Computed values

## InGaPAs [#8], uniaxial strain ε = +2% along [001]
MACE-MPA-0 (machine-learned potential) results
E_strained − E_unstrained: 2.414 meV atom⁻¹
axial stress under uniaxial loading (tensile positive): 1.534 GPa

## MgCo4Ga3 [#123]
HSE06 results
formation energy per atom: -0.03 eV atom⁻¹

## Ag3TaSSe3 [#160], under biaxial strain of +2% in the (11-20) plane
PBEsol results
conduction-band effective mass: 0.43 mₑ

## IrNi6 [#166]
SevenNet-l3i5 (machine-learned potential) results
frequency of the lowest Γ-point optical mode (negative values denote imaginary frequencies): 44.77 cm⁻¹